DFT results

tetragonal CaAuZn2Si (I4mm, #107) (uniaxial strain ∥ [100]: -3.6%) was studied in LDA (remark: without LO-TO splitting), where its ω_max(Γ) equals 364 cm^-1. tetragonal LiZnPS4 (I-4, #82) was studied in r²SCAN0, where its calculated minimum direct band gap equals 5.286 eV. cubic MgLiCuZn (F-43m, #216) was studied in HISS, where its G_Hill equals 19.46 GPa, its isotropic Young's modulus in the Voigt–Reuss–Hill (VRH) scheme equals 51.59 GPa, its C11 equals 55.71 GPa, its C12 equals 45.91 GPa, its C44 equals 44.10 GPa and its Poisson's ratio from the Hill-averaged bulk and shear moduli equals 0.325. rhombohedral Li7TaO6 (R3, #146) (biaxial ε_∥ = -2.25%, (11-20) plane) was studied in SevenNet-0 (machine-learned potential), where its volume per atom equals 9.3 A^3/atom. Within PET-OMAD-S (machine-learned potential), hexagonal Hf6NiGe2 (P-62m, #189) (uniaxial strain ∥ [0001]: -1%) is found to have a softest optical mode frequency at q = 0 (negative if unstable) of 93.37 cm^-1. tetragonal Ga3AsN2 (I-4m2, #119) was studied in PBEsol+D3(BJ), where its D(E) averaged from about 0.2 eV below to about 0.2 eV above E_F equals 0.091 states/eV per atom. Within DD-RSH-CAM, CsKScBiTe4 (P2/m) is found to have a calculated bandgap of 2.11 eV. Within HSE12s+SOC, cubic Hf3SnO8 (P-43m, #215) is found to have a volume per atom of 10.9 A^3/atom. trigonal TlCdRhCl6 (P312, #149) ((10-10)-plane biaxial strain: +1%, cell clamped out of plane) was studied in HSE06, where its calculated minimum direct band gap equals 3.426 eV, its E(ε) − E(0) equals 0.749 meV atom⁻¹ and its mean in-plane stress σ_∥ (positive = tensile) equals 0.395 GPa. Within vdW-DF2, trigonal Si3C (P-3m1, #164) (uniaxial strain ∥ [11-20]: +3%) is found to have a softest optical mode frequency at q = 0 (negative if unstable) of 98.14 cm^-1. rhombohedral In3Al4P4Sb3 (R3m, #160) was studied in PET-OMat-S (machine-learned potential), where its bulk modulus B equals 52 GPa. cubic IrAgCuAl (F-43m, #216) was studied in LDA, where its D(E) averaged from about 0.2 eV below to about 0.2 eV above E_F equals 0.345 states/eV per atom, its Fermi-surface average of v_F equals 7.595 10⁵ m/s, its G_Hill equals 35.23 GPa, its isotropic Young's modulus in the Voigt–Reuss–Hill (VRH) scheme equals 99.86 GPa, its C11 equals 202.9 GPa and its C12 equals 200.4 GPa. RbCl2 (I4/mmm) was studied in PBEsol+D4, where its static relative permittivity equals 9.2. orthorhombic Ta2ZnAl (Amm2, #38) was studied in r2SCAN, where its longest center-to-vertex distance in the Ta coordination polyhedron equals 3.015 Å. orthorhombic MgCdZnTe3 (Imm2, #44) was studied in PBEsol (remark: doubtful), where its average ε_∞ equals 7.662, its directionally averaged lattice thermal conductivity κ_L at 300 K equals 4.933 W/(m K), its lattice thermal conductivity (κ_xx + κ_yy + κ_zz)/3 at 300 K with one isotope per element equals 5.043 W/(m K) and its directionally averaged long-wavelength refractive index equals 2.768. cinnabar (HgS) (P3221, #154) was studied in r²SCAN+rVV10, where its calculated minimum direct band gap equals 1.649 eV. In the lab, HgS (P3221) shows a band gap of 2.0 eV (red form).